Formula, Space group, System, Method, Remark, Result
amorphous 10:1:1 indium-gallium-zinc oxide, -, "In atom (neighbours O at 2.11, 2.12, 2.13, 2.21 and 2.21 Å; nearest metal In at 3.21 Å; 4.72 Å from the defect) at an O vacancy holding one H (charge 0; as H on metal; the missing O was bonded to 4 In; nearest metals In at 1.9 Å, In at 2.0 Å, In at 2.5 Å, In at 2.9 Å and In at 4.1 Å)", HSE06 on r2SCAN geometries, not checked against measurements; a learned potential made the glass; it may ionize in a larger cell; this method's Ga and In couplings were 30 to 70% too small in two measured radicals; the isotropic part lacks core polarization; this form is never the stable one in HSE06, isotropic ¹¹⁵In HFCC 48.0 MHz; ¹¹⁵In A-tensor principal value (smallest by absolute value) 45.9 MHz; principal ¹¹⁵In hyperfine coupling constant of intermediate magnitude 46.1 MHz; strongest principal hyperfine coupling to the indium-115 nucleus 52.0 MHz
[Pt(C5H7O2)(OH)3(H2O)2] species in an aqueous medium, -, "octahedral, singlet, ligand bound by 1 C; ligand, in any protonation state: acetylacetonate", B3LYP-D4/C-PCM with no outer waters, -, Pt–C bond distance to the ligand 2.072 angstrom; d_min(Pt–OH) 1.967 angstrom; longest Pt–O(hydroxide) bond length 2.019 angstrom; shortest Pt–Ow bond distance 2.114 angstrom; largest Pt–Ow bond distance 2.233 angstrom
transition state in the aqueous oxidation of the Si-Si bond of SiH(OSiH3)2-SiH3 (a cluster model of silicon's native oxide) by H2O2 with HCl, -, "3 further explicit waters, etchant at 1 mol/L, its parts already together, one-step oxidation; at this point: 2 Si-O bonds form, Si-Si breaks, O-O breaks and 3 H transfers", B3LYP-D4/C-PCM, -, r(Si–Si_leaving) 2.412 angstrom; imaginary-mode frequency νi (magnitude) 392 1/cm; forming Si–O bond distance 1.856 angstrom; ∠(incoming group···central atom–leaving group) 76 deg
bare W(110), -, "Ti atom (in C4H12N2Ti; bonded to 2 N, and to 3 W of the surface) of the adsorbed product of the step Ti(NMe2)3* → Ti(NMe2)2* + NMe2* (earlier: Ti(NMe2)4 dissociates at its bond to NMe2), coverage 0.88 per nm²", PBEsol ΔSCF on r2SCAN+rVV10 geometries, not checked against measurements; the product may have lower forms; less sure for a transition metal in a compound, "core-level Ti 2p3/2 binding-energy shift (relative to Ti bonded to 4 N in gaseous Ti(NMe2)4, after adding the adsorbate-free surface's work function) -1.36 eV"
gaseous SiMe2Br, -, name: bromodimethylsilicon, G0W0@ωB97X-D3(BJ)//ωB97X-D3(BJ), not checked against measurements, "binding energy of occupied level 13, counted from the highest, with levels of like energy grouped 23.1 eV; binding energy of occupied level 14, counted from the highest, with levels of like energy grouped 24.0 eV"
hafnon (hafnium silicate), -, Pd_i, DD-RSH-CAM, -, "nearest-neighbour Pd–Si distance, charge state -4 2.32 angstrom"
polar orthorhombic (Pca21) ZrO2 with La on 3.12% of the cation sites and V on 3.12% of the cation sites, -, "stress-free, one quasi-random Zr30LaVO64 cell, single domain, axis 1 the long one and 3 along the polarization as counted from fluorite", PBEsol, not checked against measurements, C44 74 GPa; C55 68 GPa; C66 102 GPa
bare Pt(111), -, "surface Pt atom (bonded to 9 Pt, and to C of the adsorbate; 0.2 Å above the adsorbate-free surface's top heavy atom; Pt-Pt 2.73 to 2.96 Å, Pt-adsorbate C 2.05 Å; one of 4 alike) beside reacted Mo(CO)6 (split into C5MoO5 (on Pt) and CO (on Pt)), coverage 0.94 per nm²", r2SCAN ΔSCF on r2SCAN+rVV10 geometries, "its lab check passed, but had no case like this; other products may be lower", "Pt 4f7/2 core-level binding energy (CLBE, Fermi-level reference, aligned to one measured peak) 71.26 eV; Pt 4f7/2 core-level shift with respect to the substrate line 0.20 eV; Pt 4f7/2 BE shift from the substrate line (initial-state part only) -0.17 eV; final-state component of the Pt 4f7/2 CLS (referenced to the substrate line) 0.37 eV"
"TiO2 (anatase, (101) surface, no adsorbates)", -, "ordered monolayer of the carboxylic acid C12H22O2 (R-COOH → RCOO* + H*, R = undec-10-enyl, H* on a surface anion), molecular coverage 2.58 nm⁻², 1 per periodic cell", optB88-vdW on rev-vdW-DF2 geometries, this kind of calculation missed its lab check; such changes were mostly too negative, "surface-dipole contribution to the work function change on coating (vacuum-level step, no band bending) -1.27 eV"
HZO (HfZrO4), #7, "Co_Hf, polar orthorhombic phase, Hf and Zr in alternate (001) planes, charge +1, spin 1, about C1 symmetry, nucleus: O with 1 Co at 1.85 Å and 2 Zr at 2.09 to 2.21 Å, 1.85 Å from the atom with the most spin", HSE06, "a lower, rearranged state exists; the ground state is unsure", oxygen-17 hyperfine interaction tensor eigenvalue closest to zero -3.72 MHz; intermediate-magnitude principal value of the ¹⁷O hyperfine tensor 9.27 MHz; oxygen-17 hyperfine interaction tensor eigenvalue farthest from zero -17.3 MHz; core contribution to the ¹⁷O Fermi contact term -0.33 MHz
clean Si(001)-2×1, -, "band of the twist of GeH2 bonded to two Ge (one mode per cell) at the reacting site after the step Ge2H6(g) → Ge2H5* + H* (at neighbouring atoms of two dimers in one row (bare Si and bare Ge)), 2.4 nm² cell", r2SCAN+rVV10, the product may have lower forms, harm. freq. 607 1/cm; harmonic wavenumber with deuterium substituted for hydrogen 434 1/cm
"CH3O-precovered (7.8 nm⁻²), Si-terminated NbSi2(10-12) with adsorbed SiH2Cl2", -, slab area 1.53 × 10⁻¹⁴ cm² per cell, RPBE//rev-vdW-DF2, the same calculation in rev-vdW-DF2 missed its lab check on clean surfaces; the surface itself rearranges; an adsorbed state may be short-lived; it may split as it lands; it binds differently on the clean surface, change in adsorption energy relative to the clean surface (positive = weaker binding) 0.16 eV